orthorhombic manganese tin sulfide MnSnS<sub>2</sub> (Pmn2<sub>1</sub>, orthorhombic) by r2SCAN+rVV10 -> calculated band gap 0.61 eV
rhombohedral thorium cadmium arsenide Th<sub>5</sub>CdAs<sub>4</sub> (R3m, rhombohedral) by r2SCAN+rVV10 -> density 9.34 g/cm³, energy above competing phases 113 meV/atom, cohesive energy 5.73 eV/atom, states at Fermi level 0.62 per eV per atom